Calculated properties

crystal; system; functional; remark; photon energy of vertical emission on hole capture at charge -1, if radiative [eV]
monoclinic HfO₂; Se dopant on an O site, on the O site with 3 Hf neighbours at a mean 2.08 Å, net spin 0 μB at charge 0 and 1 μB at charge -1; HSE06; "the host also self-traps holes; such energies were too low in their lab check"; 4.63